Simulation summary

Zn_Ni at the (110) twin boundary of MnP-type NiSi, Ni-site substitution at the loosest site, GB area per solute 0.68 nm² by r²SCAN (remark: not checked against measurements) → segregation energy from a substitutional site in bulk NiSi (negative if bound) -0.55 eV